DFT results

| crystal | space group | case | method | net spin magnetic moment per cell [μ_B] | highest spin moment of any atom [μ_B] |
|---|---|---|---|---|---|
| AgCu$_2$PS$_4$ | Pmn2$_1$, No. 31 | Pt replacing Cu, 1 in 8 | DFT-PBEsol | 0.901 | 0.244 |
| Ag2SiS3 | P21/c | Pt substituting for Ag (4-fold site), 6.25% Pt | DFT-r2SCAN | 1 | 0.406 |